Calculated properties

r2SCAN+rVV10 run on substrate-free ZrO2 film with a thickness of 6 cation layers, cut parallel to the (100) plane of the polar Pca21 crystal, biaxially strained by -1.5%, bare surfaces, polar axis [001] (remark: this method missed its lab check) finished: surface relaxation of the metal-layer spacing d_1,2 compared with the bulk crystal (first layer outermost, mean of both surfaces) = 1.6 %, surface relaxation of the metal-layer spacing d_2,3 compared with the bulk crystal (first layer outermost, mean of both surfaces) = 0.9 %, surface relaxation of the metal-layer spacing d_3,4 compared with the bulk crystal (first layer outermost, mean of both surfaces) = 0.6 %
r2SCAN+rVV10 run on wurtzite GaN(0001) capacitor with short-circuited Pd(111) electrodes, single-domain film of 8 cation layers, sharp interfaces, fcc Pd electrodes strained to the film lattice, layer 1 at the interface P points away from (remark: not checked against measurements) finished: polar cation–anion off-centring along the film normal in cation layer 1 = 0.59 Å, polar cation–anion off-centring along the film normal in cation layer 2 = 0.63 Å, polar cation–anion off-centring along the film normal in cation layer 3 = 0.63 Å, polar cation–anion off-centring along the film normal in cation layer 4 = 0.63 Å, polar cation–anion off-centring along the film normal in cation layer 5 = 0.63 Å, polar cation–anion off-centring along the film normal in cation layer 6 = 0.64 Å
PBEsol on r2SCAN geometries run on cubic ZrN [Fm-3m, #225], Cu diffusing by the vacancy mechanism, substituting for Zr, as a complex with a vacant Zr site (remark: not checked against measurements; activation energies built on it missed their lab check) finished: barrier to long-range 3D migration = 3.11 eV, E_saddle,max (solute hops) − E_min (solute–vacancy pair) = 3.11 eV
r2SCAN+rVV10 run on SiO2 in a low-density amorphous state, reaction Si-O + H2O → Si-OH + H-O of one molecule with one Si-O bond, local geometry of one site selected for a low transition state: Si–O 1.63 Å, Si–O–Si 125°, 4 O nearest neighbours at the attacked Si, 2 Si at the leaving O (remark: barely checked against measurements; the glass is a bond-switching model; probably about 0.2 eV too low, to judge by coupled cluster on molecules) finished: barrier height ΔE‡ relative to the infinitely separated molecule and glass = 0.39 eV, transition-state energy above the molecule's lowest state beside the bond = 0.95 eV
r²SCAN run on alpha-GaN, nearest-neighbor P(N)–H(i) pair, charge +1, Cs symmetry, local vibrational mode: the highest of 6 found about its light atoms, mainly a stretch of N-H (remark: the structure may be metastable in r2SCAN) finished: wave number within the harmonic approximation = 3300 cm^-1, harmonic frequency with the defect's H replaced by D = 2406 cm^-1, harmonic wavenumber after ¹⁴N → ¹⁵N isotope substitution at an N site 1.02 Å from the defect H atom = 3293 cm^-1
PBEsol on HSE06 geometries run on m-HfO2(001) on a-SiO2, O vacancy with 2 La in place of 2 Hf beside it (charge 0; 0.9 Å into the monoclinic HfO2 from the interface; nearest its centre are La at 1.9 Å, La at 2.0 Å and O at 2.1 Å) in a stack (remark: atoms' shifts narrowly missed their lab check; one small model of the interface; includes a wider rearrangement of the stack) finished: initial-state shift in the 1s binding energy of one oxygen atom caused by the defect centered 4.0 Å away = -0.65 eV, initial-state shift in the 1s binding energy of one oxygen atom caused by the defect centered 4.1 Å away = 0.24 eV, initial-state shift in the 1s binding energy of one oxygen atom caused by the defect centered 4.2 Å away = -0.05 eV, initial-state shift in the 1s binding energy of one oxygen atom caused by the defect centered 4.3 Å away = 0.00 eV, initial-state shift in the 1s binding energy of one oxygen atom caused by the defect centered 4.7 Å away = 0.10 eV, initial-state shift in the 2p binding energy of one silicon atom caused by the defect centered 4.7 Å away = -0.58 eV
PBE0-D3(BJ)//ωB97X-D3(BJ) run on SiHFI⁻ + Br dissociation channel of electron attachment to an isolated SiHFBrI molecule (remark: not checked against measurements) finished: minimum energy thermochemically required for the reaction at 0 K = 1.66 eV
a mean-field microkinetic model on optB88-vdW//rev-vdW-DF2 (worse than guessing on published processes) run on plasma-free (thermal) ALD of Ru on Ru(0001) (pulse order: Ru(acac)2(CO)2, O2, CH3OH), doses: 10 Pa for 2 s then 100 Pa for 10 s then 100 Pa for 10 s, with 5 s purges, acac: acetylacetonate (remark: this model missed its lab check; the model has no sink for the precursor's carbon, so any that stays limits growth; self-limited growth) finished: net Ru atom uptake per ALD cycle at 100 °C = 0.35 atoms/nm², net Ru atom uptake per ALD cycle at 200 °C = 1.7 atoms/nm², net Ru atom uptake per ALD cycle at 300 °C = 1.8 atoms/nm², net Ru atom uptake per ALD cycle at 400 °C = 1.4 atoms/nm²
transition-state theory on rev-vdW-DF2//r2SCAN+rVV10 run on H-Ge(111) surface with each top Ge atom singly terminated, etch step (*Ge)3Ge(OH) + HF(g) → (*Ge)2GeF(OH) + *GeH (HF breaking the Ge-Ge back bond), in-plane cell area of 1.25 nm² (remark: r2SCAN+rVV10 missed its lab check on barriers; a structure isn't fully relaxed) finished: log10(r/s⁻¹) for barrier crossing per vacant site from the gas at 1 Torr and 25 °C = -21.3, log10(r/s⁻¹) for barrier crossing per vacant site from the gas at 1 Torr and 250 °C = -10.9, log10(r/s⁻¹) for barrier crossing per vacant site from the gas at 1 Torr and 600 °C = -5.2
CCSD(T)//ωB97X-D3(BJ) run on gas-phase dissociation SnMe3F → SnMe2F + CH3 (remark: not checked against measurements) finished: energy required to break the bond at T = 0 K = 3.01 eV
r²SCAN run on cubic Al [Fm-3m, #225], brittle cleavage along a (111) sheet of Li solutes occupying Al lattice sites, Li coverage 3.63 atoms nm⁻² or 1 per 4 primitive 1×1 cells, no net cell charge, cleavage through a 2.30 Å interlayer gap finished: cohesive stress at a rigid separation of 0.25 Å = 10.0 GPa, cohesive stress at a rigid separation of 0.45 Å = 12.5 GPa, cohesive stress at a rigid separation of 0.49 Å = 12.6 GPa, cohesive stress at a rigid separation of 0.65 Å = 12.0 GPa, cohesive stress at a rigid separation of 0.9 Å = 9.84 GPa, cohesive stress at a rigid separation of 1.4 Å = 5.60 GPa
ωB97X-D3(BJ) run on gaseous ZnMe(SMe), name: (methanethiolato)(methyl)zinc finished: distance from central Zn to ligand C = 1.936 Å, Zn–S interatomic distance = 2.166 Å, C–Zn–S angle = 180 °